Rb2CaThS4 in P2/m by r2SCAN+rVV10 => density-of-states mass of conduction electrons 0.94 m_0, 300 K effective density of conduction-band states N_C 2.3e+19 cm⁻³, energy offset of the second conduction band from the first 0.96 eV, hole effective mass m_h* 1.5 m_0, valence-band density-of-states effective mass 1.6 m_0, effective density of states in the valence band at 300 K 5e+19 cm⁻³
MnBr2·2H2O in C2/m by r2SCAN+U+rVV10 => average volume of manganese atoms by Bader partitioning 11.3 Å^3, average volume of oxygen atoms by Bader partitioning 18.4 Å^3, average volume of hydrogen atoms by Bader partitioning 2.3 Å^3, average volume of bromine atoms by Bader partitioning 36.1 Å^3
C5H12ClNO2 in P2_1 by r2SCAN+rVV10 => energy separation between the two highest valence bands 0.00 eV
Ag2ZrTeO6 in R-3 by r2SCAN => average volume of silver atoms by Bader partitioning 16.6 Å^3, average volume of zirconium atoms by Bader partitioning 10.0 Å^3, average volume of tellurium atoms by Bader partitioning 8.2 Å^3, average volume of oxygen atoms by Bader partitioning 11.9 Å^3
LiCdCoF6 in C2/c by r2SCAN+U => magnetic moment per atom 0.00 μB/atom
TlPuH2Br8 in P-1 by HSE06 => calculated direct band gap 1.08 eV
CuV2Se2S2 in F-43m by r2SCAN => S 3p PDOS per atom integrated over occupied states 4.6, occupied S 3p band centre relative to E_F -4.48 eV
Fr3LaBr6 in P4_2/m by r2SCAN+rVV10 => energy above the convex hull 1 meV per atom, calculated density 5.21 g/cm³, SOC-corrected formation energy -2.138 eV atom⁻¹
Na2PmYTe4 in P2/m by HSE06 (remark: 4f levels left out) => calculated direct band gap 1.75 eV, calculated band gap in the presence of spin-orbit coupling 1.46 eV, calculated direct band gap with SOC 1.46 eV
Cs3Y3HfS8 in R-3m by r2SCAN+rVV10 shifted to the HSE06 gap => threshold energy for direct absorption of 1 per micrometer 3.45 eV, calculated E_onset − E_g 0.65 eV, threshold energy for direct absorption of 10 per micrometer 3.75 eV, optical absorption coefficient for vertical transitions at a wavelength of 589 nm 0.00 per μm, ideal PCE at 0.5 μm absorber thickness (direct transitions only) 1.7 %
TiTaSn4 in I4/mcm, Sn-119 Moessbauer spectrometry by r2SCAN => Sn isomer shift relative to CaSnO3 or SnO2 2.05 mm/s, tin quadrupole splitting Δ 1.94 mm/s, tin electric field gradient (V_zz) -22.8 ×10²¹ V/m², asymmetry parameter η of the Sn EFG tensor 0.41
La8Ag2Al in C2/m by r2SCAN => spectral width of the indefinite-permittivity range 0.00 eV, average interband ε₂ between 800 and 2500 nm 53